Calculated properties

When KBaCu2As2 [P-3m1, #164] (wavelength: 633, thickness: 10) is calculated with r2SCAN, for the best-conducting or the mean polarisation (remark: above a zero of ε1 at 2.19 eV that is too damped to count), the lowest plasmon energy (best-conducting or mean polarization) is 11.65 eV.
When SrYB4 [P6/mmm, #191] is calculated with r2SCAN, for the best-conducting or the mean polarisation, the lowest plasmon energy (best-conducting or mean polarization) is 15.77 eV.